First-principles data

Ti2HgBr4 [C2/m], neutral titanium-site vacancy, 28-atom cell, from the pure elements
functional: DFT-r2SCAN
remark: doubtful: it includes the strain energy of another functional's geometry
energy of formation: 1.41 eV

Sr2Au3Ga6 [P31m], neutral strontium-site vacancy, 33-atom cell, from the pure elements
functional: DFT-HSE06
remark: doubtful: it includes the strain energy of another functional's geometry
energy of formation: 3.13 eV

scheelite-type YVO4 [I4_1/a], neutral oxygen interstitial, 24-atom cell, from the pure elements
functional: DFT-PBEsol
energy of formation: 1.65 eV

Ba3MgY3Se8 [R-3m], neutral antisite magnesium on the selenium sublattice (6-fold site), 30-atom cell, from the pure elements
functional: r2SCAN+SOC
remark: doubtful: it includes the strain energy of another functional's geometry
energy of formation: 6.89 eV

Ga8P5Sb3 [Pm], neutral Ga vacancy (site 5 of 8), 32-atom cell, from the pure elements
functional: DFT (LDA)
remark: doubtful: it includes the strain energy of another functional's geometry
energy of formation: 3.11 eV

Ga3Al3P5As [P2], neutral P-on-Al antisite (next to 1 As and 3 P), 24-atom cell, from the pure elements
functional: PET-OMat-S (machine-learned potential)
energy of formation: 2.82 eV

HfZrSe2Te2 [Pm], neutral Te vacancy (site 1 of 4), 24-atom cell, from the pure elements
functional: HSE06+D3(BJ)
remark: doubtful: it includes the strain energy of another functional's geometry
energy of formation: 3.67 eV

LaY2AlC [P4/mmm], neutral carbon-site vacancy, 40-atom cell, from the pure elements
functional: DFT-PBEsol
energy of formation: 0.71 eV

ScTi3 [Pmmn], neutral titanium-site vacancy (site 1 of 2), 32-atom cell, Ti-rich
functional: DFT-HSE06
remark: doubtful: it includes the strain energy of another functional's geometry
energy of formation: 2.57 eV

SnGeTe2 [Pm], neutral antisite germanium on the tin sublattice (site 2 of 2), 32-atom cell, from the pure elements
functional: DFT-HSE06
remark: doubtful: it includes the strain energy of another functional's geometry
energy of formation: 0.32 eV

Mg3CdZn4S8 [P3m1], neutral antisite cadmium on the zinc sublattice (site 4 of 4), 64-atom cell, from the pure elements
functional: DFT-HSE06
remark: doubtful: it includes the strain energy of another functional's geometry
energy of formation: 0.44 eV

YSc6InN8 [R3m], neutral nitrogen-site vacancy (site 6 of 8), 48-atom cell, from the pure elements
functional: DFT-HSE06
remark: doubtful: it includes the strain energy of another functional's geometry
energy of formation: 2.24 eV

ScPt5P [P4/mmm], neutral phosphorus-site vacancy, 28-atom cell, from the pure elements
functional: DFT-PBEsol
energy of formation: 3.22 eV

Cd2HgZn3Se6 [Cm], neutral selenium-site vacancy (next to 2 Cd and 2 Zn), 36-atom cell, from the pure elements
functional: DFT (LDA)
remark: doubtful: it includes the strain energy of another functional's geometry
energy of formation: 2.88 eV

PdAu2Cu4Sn5 [P3m1], neutral antisite palladium on the copper sublattice (site 3 of 4), 36-atom cell, from the pure elements
functional: DFT-PBEsol
energy of formation: -0.35 eV

MgTiCu4 [P4/mmm], neutral antisite magnesium on the titanium sublattice, 24-atom cell, from the pure elements
functional: DFT-PBEsol
energy of formation: 0.13 eV